Computed values

With HSE06+BSE, we obtain for orthorhombic Zn₂BeS₃ [Imm2] (external pressure of 9 GPa) a refractive index n at 589 nm with electron-hole interaction of 2.610.
With HSE06+BSE, we obtain for orthorhombic CaRbCsBrI₃ [Imm2] a refractive index n at 589 nm with electron-hole interaction of 1.972.
With HSE06+BSE, we obtain for Ba2CdO3 [P-3m1] a refractive index n at 589 nm with electron-hole interaction of 2.349.
With HSE06+BSE, we obtain for delta-TaNO a refractive index n at 589 nm with electron-hole interaction of 2.815.